Calculated properties

Crystal	Space group	Case	Functional	Remark	Result	experimental value
LiIn2N2	R-3m	-	r2SCAN+rVV10	-	calculated bandgap 0.30 eV	-
InSbO4	Cmmm	-	DFT-HSE06	-	calculated bandgap 2.56 eV	-
Li2PdH2	I4/mmm	-	DFT-r2SCAN	-	calculated density 4.15 g/cm3; formation energy ΔE_cp relative to the most competing phases -26 meV atom⁻¹; cohesive energy 2.85 eV per atom; D(E_F) 0.07 per eV per atom	-
CoNiCu2	P-6m2	double counting: fixed, bands: pbesol, kelvin: 600	PBEsol+DMFT at 600 K with a fixed double counting	-	change in resistivity ρ on lowering the assumed scattering rate from Γ to Γ/10 42 %; electronic contribution to the thermal conductivity of the paramagnetic phase at 600 K (DMFT) 34.3 W/m·K	-
Sc3MnCo4Ru4Al4	P-43m	-	DFT-r2SCAN	-	E_f -0.50 eV per atom	-
Ba3Zn7O10	Pnnm	-	DFT-r2SCAN	-	volume 13.6 Å³/atom	-
AlBPN	R3m	-	DFT-r2SCAN	-	modulus of rigidity 128 GPa; modulus of elasticity 310 GPa	-
Ca3Mg6Sn2Si3	P63/m	carriers: holes, per-atom: 0.1	DFT-r2SCAN	-	r2SCAN superconducting transition temperature at a doping of 0.1 holes per atom 10.0 K; T_c (anisotropic, r2SCAN, 0.1 holes/atom) 11.0 K; r2SCAN λ_ep at a hole doping of 0.1 h⁺/atom 0.96; ω_log (r2SCAN, 0.1 holes/atom) 13.4 meV	-
YBr2	I4/mmm	(001) surface plane	r2SCAN+rVV10	-	surface energy per unit area 0.14 J/m²	-
TlNbSe3	Cmc21	(023) surface	r2SCAN+rVV10	may be polar	surface energy per unit area 0.36 J/m²	-
U4WMo	P6/mmm	(10-12) surface	DFT (LDA)	-	surface energy per unit area 2.57 J/m²	-
SrCdO2	R-3m	temperature: 600, bands: hse06, doping: 21	Boltzmann transport at a constant relaxation time (r2SCAN's bands fitted to HSE06's, with spin-orbit coupling)	-	p-type power factor maximised over carrier concentration at 600 K for a 10 fs scattering time 165.1 μW/(cm K²); peak thermoelectric power factor (PF) for holes along the most favourable axis at 600 K with a constant relaxation time of 10 fs 174.6 μW/(cm K²); best-to-worst-axis S²σ ratio at 600 K, at the hole concentration that maximizes the best-axis S²σ 1.2	-
VRuSi	P63/mmc	(11-20) surface plane	DFT-r2SCAN	perhaps lowered by a distortion	surface energy per unit area 1.99 J/m²	-
DyPdAgZn	F-43m	(210) surface	DFT-PBEsol	-	surface energy per unit area 1.11 J/m²	-
YBO3	P212121	-	HSE06+D3	-	frequency of the highest optical mode at Γ calculated with the HSE06 hybrid functional, neglecting LO–TO splitting 1408 cm-1; strongest IR line intensity normalized to the sum of all IR intensities, calculated with HSE06 26 %; maximum IR mode intensity calculated with HSE06 1163 km/mol per formula unit; total IR intensity per unit volume (HSE06) 76.75 km/mol per Å³; position of the strongest IR peak (HSE06) 1231 cm-1	-
SrB2O4	Pccn	(010) surface plane	DFT-r2SCAN	-	surface energy per unit area 0.35 J/m²	-
CaMg30TiO32	P4/mmm	-	r2SCAN+U	-	modulus of rigidity 129 GPa; modulus of elasticity 306 GPa	-
ScB12	Fm-3m	(110) surface plane	DFT-r2SCAN	-	WF 4.00 eV	-
CdSnP2	I-42d	temperature: 300	Boltzmann equation in PET-MAD, on a structure that the potential relaxed and DFT didn't	-	wave-like tunneling fraction of κ_L at 300 K from the Boltzmann transport equation with a machine learning potential 0.66 %; 4ph share of the total scattering rate of heat-carrying phonons at 300 K (phonon BTE with an ML potential) 15.6 %; Λ_50 at 300 K (phonon BTE, MLIP) 339.5 nm; κ_L along a at 300 K (MLIP, BTE) 17.33 W/m·K; MLIP-based phonon thermal conductivity in the b direction at 300 K from Boltzmann transport theory 17.33 W/m·K; lattice thermal conductivity κ_L in the c direction at 300 K from the phonon BTE with a machine learning interatomic potential 17.77 W/m·K	thermal conductivity 14 W/(m K) (chalcopyrite, 300 K)
InSiSe3	R-3	carriers: electrons	a thermal average over PBEsol's bands (fitted to HSE06's)	-	n-type conductivity effective mass from HSE06 bands 0.163 m0	-
monoclinic LaNbO4	-	-	DFT-r2SCAN	-	highest principal lattice thermal conductivity (LTC) at 300 K from an r2SCAN phonon BTE calculation 3.22 W/m·K	-
Fe2Ga3N5	I-4m2	temperature: 300	DFT-r2SCAN	-	r2SCAN BTE 4ph share of heat-carrying phonon scattering at T = 300 K 7.1 %; Λ at κ_cum/κ_L = 0.5 (r2SCAN phonon BTE, 300 K) 191.3 nm	-
Ni4(AsO4)(PO4)F2	P21/c	-	r2SCAN+U	the magnetic order is undecided	site magnetic moment (max.) 1.73 μ_B; μ_0M_s 0.13 T; energy of the lowest non-ferromagnetic order relative to the ferromagnetic state -7.9 meV per magnetic atom	-
La6MgIn	Fm-3m	spin-orbit: if heavy	r2SCAN with the coupling to phonons	-	electronic heat capacity coefficient calculated with r2SCAN, after any correction for spin-orbit interaction 61.07 mJ/(mol K²)	-
Bi4As4O11S	Pc	-	r2SCAN, of the electrons alone, at long wavelengths	-	refractive index n 2.327; birefringence 0.125	-
Na2W2O5N	P4/mmm	-	DFT-r2SCAN	-	E_f -2.01 eV per atom	-
Ba9O8	I4/mmm	spin-orbit: if heavy	anisotropic Eliashberg theory in r2SCAN	-	anisotropic Eliashberg Tc with the r2SCAN functional (incl. SOC correction, if any) 0.0 K	-
Cu3Mg2SbO6	R-3c	-	DFT-HSE06	-	volume 11.9 Å³/atom	-
orthorhombic ZnGeN2	Pna21	-	r2SCAN+rVV10	-	net spin moment 0.00 μB per atom	-
Zr2Ru3SbAs	R3m	-	revTPSS	-	calculated bandgap 0.48 eV	-
Ca3YO4	I4/mmm	(100) surface plane	DFT-r2SCAN	-	surface energy per unit area 0.68 J/m²	-
In2GeTe	I-42d	-	HSE06+D3	-	net spin moment 0.00 μB per atom	-